crystal & case & method & Zn-C bond distance (bond that forms during the reaction) [Å] & bond order (Mayer) of the Zn–C bond formed on going from reactants to products \\
\hline
the transition state of the gas-phase ligand exchange B(CH2CH3)2(CH3) + Zn(C2H5)2 → B(CH2CH3)3 + Zn(C2H5)(CH3) & singlet path, step 2 of 2 & ωB97X-D3(BJ) & 2.03 & 0.79 \\